Calculated properties

Calculations on an antiparallel bilayer of GaSe-type AlS midway between AbbA BaaB and AbbA CbbC stacking (sites labeled bottom to top, uppercase for anions and lowercase for cations) with HSE06-D3(BJ) on r2SCAN+rVV10 geometries (remark: not checked against measurements; sensitive to the layer spacing, which this method didn't relax) yield a stacking energy relative to AbbA BaaB of 16.42 meV per unit cell.
With optB86b-vdW, we obtain for a bilayer of GaSe-type GaInS2 (S-Ga-In-S from the bottom) on GaSe midway between AbbA BaaB and AbbA CbbC stacking (atomic planes listed from the bottom, A/B/C for anions, layers strained to share one in-plane unit cell) (remark: not checked against measurements; sensitive to the choice of valence shells) a stacking energy relative to AbbA BaaB of 13.56 meV per unit cell and a vertical separation between the closest atomic planes of neighboring layers of 3.255 Å.
With rev-vdW-DF2, we obtain for a bilayer of GaSe-type In2SSe (S-In-In-Se from the bottom) on GaSe-type In2SSe (Se-In-In-S from the bottom) in AbbA AccA stacking (sites labeled bottom to top, uppercase for anions and lowercase for cations) (remark: not checked against measurements; sensitive to the choice of valence shells) a stacking energy relative to AbbA BaaB of 92.22 meV per unit cell and a vertical separation between the closest atomic planes of neighboring layers of 3.698 Å.
Calculations on a bilayer of GaSe-type GaInTe2 (Te-Ga-In-Te from the bottom) in AbbA CbbC stacking (sites labeled bottom to top, uppercase for anions and lowercase for cations) with rev-vdW-DF2 (remark: not checked against measurements; sensitive to the choice of valence shells) yield a stacking energy relative to AbbA BaaB of -7.81 meV per unit cell and a vertical separation between the closest atomic planes of neighboring layers of 3.240 Å.
With r2SCAN+rVV10, we obtain for an antiparallel bilayer of GaSe-type AlSe with its upper layer shifted 5/6 of the cell's long diagonal from AbbA AccA stacking (sites lettered from the bottom, anions in capitals, AbbA BaaB is at 1/3) (remark: not checked against measurements) a stacking energy relative to AbbA BaaB of 37.56 meV per unit cell and a vertical separation between the closest atomic planes of neighboring layers of 3.702 Å.
With LDA, we obtain for a bilayer of GaSe-type Ga2SSe (Se-Ga-Ga-S from the bottom) on GaS in AbbA CbbC stacking (atomic planes listed from the bottom, A/B/C for anions, layers strained to share one in-plane unit cell) (remark: not checked against measurements) a stacking energy relative to AbbA BaaB of 4.74 meV per unit cell, a vertical separation between the closest atomic planes of neighboring layers of 3.087 Å, an electrostatic potential step Δφ across the slab (vacuum above minus below) of -193.7 mV, an interlayer shear frequency ωS in the rigid-layer model of 14.8 cm-1 and an interlayer breathing frequency ωLB in the rigid-layer model of 26.0 cm-1.
Calculations on an antiparallel bilayer of GaSe-type AlTe midway between AbbA BaaB and AbbA CbbC stacking (sites labeled bottom to top, uppercase for anions and lowercase for cations) with rev-vdW-DF2 (remark: not checked against measurements; sensitive to the choice of valence shells) yield a stacking energy relative to AbbA BaaB of 17.63 meV per unit cell and a vertical separation between the closest atomic planes of neighboring layers of 3.618 Å.
With rev-vdW-DF2, we obtain for a bilayer of GaSe-type GaInS2 (S-Ga-In-S from the bottom) in AbbA AccA stacking (sites labeled bottom to top, uppercase for anions and lowercase for cations) (remark: not checked against measurements) a stacking energy relative to AbbA BaaB of 69.55 meV per unit cell, a vertical separation between the closest atomic planes of neighboring layers of 3.688 Å and an electrostatic potential step Δφ across the slab (vacuum above minus below) of -607.8 mV.
With rev-vdW-DF2, we obtain for a bilayer of GaSe-type Ga2SeTe (Te-Ga-Ga-Se from the bottom) on GaSe-type Ga2SeTe (Se-Ga-Ga-Te from the bottom) in AbbA AccA stacking (sites labeled bottom to top, uppercase for anions and lowercase for cations) (remark: not checked against measurements; sensitive to the choice of valence shells) a stacking energy relative to AbbA BaaB of 81.32 meV per unit cell and a vertical separation between the closest atomic planes of neighboring layers of 4.185 Å.